compound; system; method; remark; result
supported Ta_4 cluster on bare m-HfO2(-111); most stable isomer lying flat on the surface; r2SCAN+rVV10; -; "minimum Ta–Ta distance within the cluster 2.42 Å; shortest distance to a surface O atom 2.09 Å; net Bader charge of the cluster 1.23 e; cluster net spin magnetic moment from Hirshfeld analysis 0.0 μ_B; cluster/support interaction energy with the isolated cluster kept at its adsorbed geometry (positive for attraction) 9.48 eV"
adsorbed Ta3 cluster on the basal plane of monolayer 1T-HfS2; lowest-energy non-flat-lying structure; r2SCAN+rVV10; -; "minimum Ta–Ta distance within the cluster 2.53 Å; shortest distance to a surface S atom 2.37 Å; net Bader charge of the cluster 1.93 e; cluster net spin magnetic moment from Hirshfeld analysis 1.3 μ_B; cluster/support interaction energy with the isolated cluster kept at its adsorbed geometry (positive for attraction) 7.23 eV"
4-atom Ta nanocluster on the CH3-capped Si(111) surface, one CH3 per top Si atom; lowest-energy non-flat-lying structure; r2SCAN+rVV10; -; "minimum Ta–Ta distance within the cluster 2.52 Å; shortest distance to a surface H atom 2.47 Å; net Bader charge of the cluster 0.25 e; cluster net spin magnetic moment from Hirshfeld analysis 0.0 μ_B; cluster/support interaction energy with the isolated cluster kept at its adsorbed geometry (positive for attraction) 0.83 eV"
a 6-atom Ta cluster on Cu(111); lowest heaped or upright form; r2SCAN+rVV10; -; "minimum Ta–Ta distance within the cluster 2.62 Å; shortest distance to a surface Cu atom 2.48 Å; net Bader charge of the cluster 2.03 e; cluster net spin magnetic moment from Hirshfeld analysis 0.0 μ_B; cluster/support interaction energy with the isolated cluster kept at its adsorbed geometry (positive for attraction) 15.05 eV"
Ta2 cluster adsorbed on clean RuO2(110); most stable structure found, including reactions with the surface; PBEsol; "it reacts with the surface, and a lower structure may well be missing; the slab's magnetism may be an artefact"; "minimum Ta–Ta distance within the cluster 3.37 Å; shortest distance to a surface O atom 1.81 Å; net Bader charge of the cluster 5.24 e; cluster net spin magnetic moment from Hirshfeld analysis 0.0 μ_B; cluster/support interaction energy with the isolated cluster kept at its adsorbed geometry (positive for attraction) 21.58 eV"
5-atom tantalum nucleus on the clean α-Al2O3(0001) surface; most stable isomer lying flat on the surface; r2SCAN+rVV10; the flat form isn't level; "minimum Ta–Ta distance within the cluster 2.46 Å; shortest distance to a surface O atom 2.12 Å; cluster net spin magnetic moment from Hirshfeld analysis 1.4 μ_B; cluster/support interaction energy with the isolated cluster kept at its adsorbed geometry (positive for attraction) 10.28 eV"
4-atom Ta cluster on clean W2N(001) in the tetragonal β-Mo2N structure type; most stable isomer lying flat on the surface; PBEsol; the surface is metastable, as it has a lower form; "minimum Ta–Ta distance within the cluster 2.72 Å; shortest distance to a surface N atom 2.01 Å; net Bader charge of the cluster 1.39 e; cluster net spin magnetic moment from Hirshfeld analysis 0.0 μ_B; cluster/support interaction energy with the isolated cluster kept at its adsorbed geometry (positive for attraction) 17.75 eV"
a 4-atom Ta cluster on bare θ-TaN(0001), ending in Ta; lowest heaped or upright form; PBEsol; -; "minimum Ta–Ta distance within the cluster 2.46 Å; shortest distance to a surface Ta atom 2.75 Å; net Bader charge of the cluster -0.09 e; cluster net spin magnetic moment from Hirshfeld analysis 0.0 μ_B; cluster/support interaction energy with the isolated cluster kept at its adsorbed geometry (positive for attraction) 14.04 eV"
Ta6/Al(111); most stable isomer lying flat on the surface; r2SCAN+rVV10; the program warned about an electronic state; "minimum Ta–Ta distance within the cluster 2.56 Å; shortest distance to a surface Al atom 2.61 Å; cluster net spin magnetic moment from Hirshfeld analysis 0.4 μ_B; cluster/support interaction energy with the isolated cluster kept at its adsorbed geometry (positive for attraction) 16.83 eV"
Ta6 cluster adsorbed on clean TiN(100); most stable isomer lying flat on the surface; r2SCAN+rVV10; the program warned about an electronic state; "minimum Ta–Ta distance within the cluster 2.53 Å; shortest distance to a surface N atom 2.01 Å; net Bader charge of the cluster 1.08 e; cluster net spin magnetic moment from Hirshfeld analysis 2.8 μ_B; cluster/support interaction energy with the isolated cluster kept at its adsorbed geometry (positive for attraction) 18.91 eV"
Ta5/Mo(110); most stable isomer lying flat on the surface; r2SCAN+rVV10; -; "minimum Ta–Ta distance within the cluster 2.74 Å; shortest distance to a surface Mo atom 2.52 Å; net Bader charge of the cluster 0.75 e; cluster net spin magnetic moment from Hirshfeld analysis 0.0 μ_B; cluster/support interaction energy with the isolated cluster kept at its adsorbed geometry (positive for attraction) 23.30 eV"
Ta_5 cluster supported on a MoS2 monolayer; lowest-energy non-flat-lying structure; r2SCAN+rVV10; -; "minimum Ta–Ta distance within the cluster 2.55 Å; shortest distance to a surface S atom 2.31 Å; net Bader charge of the cluster 2.63 e; cluster net spin magnetic moment from Hirshfeld analysis 0.7 μ_B; cluster/support interaction energy with the isolated cluster kept at its adsorbed geometry (positive for attraction) 6.53 eV"
a 4-atom Ta cluster on bare WC(0001), ending in W; lowest flat-lying form; r2SCAN+rVV10; -; "minimum Ta–Ta distance within the cluster 2.71 Å; shortest distance to a surface W atom 2.60 Å; net Bader charge of the cluster 0.54 e; cluster net spin magnetic moment from Hirshfeld analysis 0.0 μ_B; cluster/support interaction energy with the isolated cluster kept at its adsorbed geometry (positive for attraction) 17.09 eV"
Ta_4 cluster supported on a WS2 monolayer; lowest-energy non-flat-lying structure; r2SCAN+rVV10; the program warned about an electronic state; "minimum Ta–Ta distance within the cluster 2.64 Å; shortest distance to a surface S atom 2.32 Å; net Bader charge of the cluster 2.58 e; cluster net spin magnetic moment from Hirshfeld analysis 0.1 μ_B; cluster/support interaction energy with the isolated cluster kept at its adsorbed geometry (positive for attraction) 5.34 eV"
Ta6 cluster adsorbed on graphene; lowest-energy non-flat-lying structure; r2SCAN+rVV10; -; "minimum Ta–Ta distance within the cluster 2.34 Å; shortest distance to a surface C atom 2.37 Å; net Bader charge of the cluster 1.93 e; cluster net spin magnetic moment from Hirshfeld analysis 0.0 μ_B; cluster/support interaction energy with the isolated cluster kept at its adsorbed geometry (positive for attraction) 3.98 eV"
a 3-atom Ta cluster on bare TiC(100); lowest flat-lying form; r2SCAN+rVV10; -; "minimum Ta–Ta distance within the cluster 2.64 Å; shortest distance to a surface C atom 2.07 Å; net Bader charge of the cluster 2.23 e; cluster net spin magnetic moment from Hirshfeld analysis 0.2 μ_B; cluster/support interaction energy with the isolated cluster kept at its adsorbed geometry (positive for attraction) 10.49 eV"
Ta6 cluster adsorbed on clean TaC(100); most stable isomer lying flat on the surface; r2SCAN+rVV10; the program warned about an electronic state; "minimum Ta–Ta distance within the cluster 2.60 Å; shortest distance to a surface C atom 2.03 Å; net Bader charge of the cluster 1.86 e; cluster net spin magnetic moment from Hirshfeld analysis 2.2 μ_B; cluster/support interaction energy with the isolated cluster kept at its adsorbed geometry (positive for attraction) 23.23 eV"